Simulation summary

Within LAK on r2SCAN geometries, a Ga atom (bonded to 5 O; 3.89 Å from the defect) at an O vacancy (charge 0; the missing O was bonded to 1 Ga and 2 Zn; nearest metals Ga at 1.4 Å, Zn at 1.5 Å, Zn at 1.8 Å, Ga at 3.3 Å and Ga at 3.4 Å) in amorphous gallium-zinc oxide (1:1 Ga:Zn) (remark: such values missed their lab check; a learned potential made the glass) is found to have a quadrupole interaction constant C_Q of the ⁷¹Ga nucleus of 17.7 MHz.